DFT results

Compound  Symmetry  Case  Functional  Remark  Result
BeCdHgS3  P3m1  (11-20) surface, 3.9 Å film  HSE06  -  ionization energy 6.7 eV
Pt₂Sn₃  R-3c, No. 167  -  rev-vdW-DF2  -  density of states within about 0.4 eV of the Fermi level 0.424 states/eV per atom
BaSrAgB₂S₆  Cm, No. 8  -  PBEsol  doubtful: the cell and its end members may not have kept one structure  energy of mixing from Ba2AgB2S6 and Sr2AgB2S6 in the C2/m structure 1.780 meV/atom
TaRuAu  I4mm, No. 107  (110) facet, 11.7 Å film  LDA  -  calculated band gap 0.0 eV
TiNb₂C  P6₃/mmc, No. 194  (10-10) facet, 13.3 Å film  PBEsol  -  surface energy 2.7 J/m²
Ti4Rh8Ni3Pd  I4/mmm  -  BEEF-vdW  -  density of states within about 0.4 eV of the Fermi level 0.938 states/eV per atom
Hf2RuRh  Fm-3m  (110) surface, 9.1 Å film  r2SCAN  -  surface energy 1.9 J/m²
copper metasilicate (CuSiO₃)  Pmma, No. 51  Nb dopant on a Si site (Nb_Si), 25% Nb  PBEsol  not the ground state  net spin moment of the cell 3 μB; largest spin moment on one atom 0.537 μB
AuCu₇Sn₈  P2/m, No. 10  -  SOGGA  -  density of states within about 0.4 eV of the Fermi level 0.336 states/eV per atom
SrZnGa₂Sn  Imm2, No. 44  (100) facet, 4.5 Å film  HSE06  doubtful  density of states within about 0.2 eV of the Fermi level 0.416 states/eV per atom
Cs₂VF₄  I4/mmm, No. 139  O dopant on a F site (O_F) (next to 1 V), 1 in 20  r2SCAN+rVV10  not the ground state; doubtful: the run may have ended in a false, metastable or unconverged electronic or spin state  largest spin moment on one atom 2.394 μB
MgAlB4  P6/mmm  Sn substituting for Al, 1 in 4  PBEsol  -  density of states within about 0.4 eV of the Fermi level 0.101 states/eV per atom
BaGa₄Al₃  P4/mmm, No. 123  Hg dopant on an Al site (Hg_Al) (8-fold site), 1 in 12  rev-vdW-DF2  -  density of states within about 0.4 eV of the Fermi level 0.300 states/eV per atom
In₂Al₁₀P₄Bi₃As₅  P1, No. 1  -  r2SCAN  doubtful: it includes the strain energy of another functional's geometry  formation energy -0.4 eV per atom
Rh₂AgSe₄  I4₁/amd, No. 141  neutral Rh self-interstitial (Rhᵢ), 28-atom cell  HSE12  -  density of states within about 0.4 eV of the Fermi level 0.221 states/eV per atom
RbMgSb  P4/nmm, No. 129  (100) facet, 7.3 Å film  PBEsol  -  ionization energy 3.6 eV
MoMn₂Ga  Fm-3m, No. 225  (110) facet, 6.2 Å film  BEEF-vdW  doubtful  magnetic moment 1.3 μB per atom
LuInSc₂Tl₄Se₈  C2/m, No. 12  -  HSE12  doubtful: it includes the strain energy of another functional's geometry  energy of mixing from LuScTl2Se4 and InScTl2Se4 in the P2/m structure 5.377 meV/atom
Nb12TaMo3  Amm2  -  PET-OMAD-S (machine-learned potential)  -  volume 17 Å³ per atom
LaOAt  -  nanosheet  PBEsol  -  ionization energy 5.9 eV
Mo₂AsS₂  P-1, No. 2  -  HSE06  -  density of states within about 0.4 eV of the Fermi level 0.257 states/eV per atom
V₄Ni₂P₃  Amm2, No. 38  (010) facet, 20.9 Å film  r2SCAN  -  surface energy 2.2 J/m²
Al₂PAs  C2/m, No. 12  -  r2SCAN+SOC  -  density of states within about 0.4 eV of the Fermi level 0.175 states/eV per atom
HfWO₅  Pm, No. 6  neutral O-site vacancy (V_O) (site 5 of 10), 28-atom cell  AM05  doubtful: the moment doesn't fit the electron count, so bands are partly filled on this k-mesh  calculated widest gap near the Fermi level 1.232 eV; calculated gap between filled and empty levels 0.000 eV
TiSbSe₄  C2/m, No. 12  -  r2SCAN+D3(BJ)  -  mean spacing of the layers 6.043 Å
Ta₂RuCo₅  Cmmm, No. 65  W dopant on a Ta site (W_Ta), 1 in 8  r2SCAN+SOC  -  density of states within about 0.4 eV of the Fermi level 0.890 states/eV per atom
La₄Ru₄AlGa  C2, No. 5  -  HSE06  -  formation energy -0.5 eV per atom
Cu₂C₃S₃  P-1, No. 2  Ca dopant on a Cu site (Ca_Cu) (site 2 of 3), 1 in 8  LDA  -  density of states within about 0.4 eV of the Fermi level 0.249 states/eV per atom
CsScUSe5  Cmcm  -  vdW-DF-cx  -  density of states within about 0.4 eV of the Fermi level 0.750 states/eV per atom; spin polarisation near the Fermi level 94.24 %; largest spin moment on one atom 1.976 μB
CaLaInSn  F-43m, No. 216  neutral Sn on the Ca site (Sn_Ca), 32-atom cell, from the pure elements  vdW-DF3-opt1  doubtful: it includes the strain energy of another functional's geometry  formation energy 0.8 eV
Ti₄Al  C2/c, No. 15  -  mBEEF  doubtful: the average over energy may be far from the value at the Fermi level itself, and can even change the other way  density of states within about 0.4 eV of the Fermi level 1.236 states/eV per atom
Y₃ScO₆  R-3, No. 148  As dopant on a Sc site (As_Sc) (site 1 of 2), 1 in 4  HSE06  -  substitution energy 8.1 eV